First-principles data

N4 Ta1 Ti4(001) surface [No. 87] / the study of adsorption in HSE06+D4 (starting from r2SCAN's structures) / ΔE_ads of O (HSE06-D4) -2.09 eV
Ag1 Al1 Se4 Si1 [No. 82] / r2SCAN+rVV10 / modulus of rigidity (G) 16 GPa / Young's modulus 43 GPa
Ag1 As1 O6 Te1 [No. 163] / r2SCAN / B_0 92 GPa
Al1 Si1 Te1 [No. 166] / G0W0 with spin-orbit coupling / calculated band gap 1.74 eV
O1 P1 Sm1 Zn1 [No. 166] / r2SCAN / B_0 107 GPa
MnCoAs [Pnma] / r2SCAN / maximum local moment m_max 3.69 μ_B / μ_0M_s 0.90 T / absolute value of the spin polarization at E_F 7 % / ferromagnetic stabilization energy relative to the lowest competing magnetic order 30 meV per magnetic atom
V4AlC3 MAX phase, Cl in dilute solid solution / r2SCAN / ΔH_sol(Cl on C site) 2.40 eV / solution energy of Cl on the C site at saturation 4.71 eV / ΔV per Cl-for-C substitution 12.1 Å^3
Ir3 Ni5 [No. 65] / r2SCAN / ΔE_f 0.05 eV atom⁻¹
B1 Hf3 N2 [No. 164] / r2SCAN / mass per unit volume 12.80 g/cm3 / ΔE vs. competing phases 69 meV per atom / energy of cohesion 7.32 eV atom⁻¹ / DOS(E_F) 0.19 per eV per atom
Ba1 In9 Ir2 [No. 191] / r2SCAN+rVV10 / A({0001})/A_total from the Wulff construction 1.8 %
hexagonal ZrO / LDA / ΔE_f -3.05 eV atom⁻¹
As1 Ru1 Se1(100) surface [No. 14] / r2SCAN / surface energy σ 1.03 J/m²
CrB-type TaB(111) surface / r2SCAN / r2SCAN E_ads(H2O, molecular) -1.06 eV
Cu3GaS4 [I-42m] / HSE06 / ΔE_f -0.41 eV atom⁻¹
Au1 La1 Ra1 S3 [No. 63] / G0W0 with spin-orbit coupling / calculated band gap 2.71 eV
Ag2 Mg1 S4 Si1(110) surface [No. 31] / r2SCAN / surface energy σ 0.33 J/m²
Ba2 Mg1 O7 Si2 [No. 113] / r2SCAN+rVV10 / mass per unit volume 4.29 g/cm3 / ΔE vs. competing phases -12 meV per atom / energy of cohesion 6.23 eV atom⁻¹; vs measured: Ba2 Mg1 O7 Si2 (phase not stated): density = 4.26 g/cm³ (Eu-doped)
Ba3 In2 O6 [No. 139] / r2SCAN / electron density-of-states effective mass 0.41 m_0 / m*_DOS,h 2.25 m_0 / minimum interband spacing to the next-higher band over near-edge electron states 1.56 eV / effective electron mass m_n* in the direction of lowest mass 0.31 m_0 / electron effective mass in the heaviest direction 0.84 m_0 / splitting between the spin-up and spin-down conduction band minima 0.00 eV
Ba1 C2 Ca1 O6 [No. 11] / r2SCAN / magnetization M 0.00 μB/atom
Al8 Cu4 Nd1(100) surface [No. 139] / r2SCAN / E_ads(H) from r2SCAN -0.59 eV
wurtzite-derived Mg2SbN3, neutral N-site vacancy (VN), N-rich / r2SCAN / E_f 1.58 eV
Li7 Mn16 O32 [No. 1] / r2SCAN+U / mass per unit volume 4.26 g/cm3 / ΔE vs. competing phases 21 meV per atom
O7 Ra3 Ru2 [No. 139] / r2SCAN (remark: the magnetic order is undecided) / maximum local moment m_max 1.18 μ_B / μ_0M_s 0.27 T / absolute value of the spin polarization at E_F 71 % / ferromagnetic stabilization energy relative to the lowest competing magnetic order 0.0 meV per magnetic atom
B6 Nb1 Sc2 [No. 191] / r2SCAN / magnetization M 0.00 μB/atom
AgHg2GaTe4 [I-42m], neutral Hg vacancy / r2SCAN+rVV10 / change in total supercell magnetisation on introducing a vacancy 0.00 μ_B
Zr3V3C [Fd-3m], compare: mixture / PBEsol against the same mixture relaxed again / ΔE vs. competing-phase mixture (PBEsol) 78 meV per atom
BiFe(BO3)2 [R-3] / r2SCAN+U / B_0 159 GPa
As2 Rb2 Si1 [No. 72] / r2SCAN+rVV10 / mass per unit volume 3.65 g/cm3 / ΔE vs. competing phases -93 meV per atom / energy of cohesion 3.10 eV atom⁻¹
Al24 Bi1 N32 Sc7 [No. 35] / r2SCANh / calculated band gap 1.50 eV
O3 Rb7 [No. 10], no spin / r2SCAN+rVV10 / mass per unit volume 2.55 g/cm3 / energy of cohesion 2.40 eV atom⁻¹ / DOS(E_F) 0.224 per eV per atom
Be1 Hg4 Se5 [No. 82] / r2SCAN+rVV10 / atomic volume 26.0 A^3/atom
Ba10Bi4O3 [I4/mmm] / r2SCAN+rVV10 / B_0 39 GPa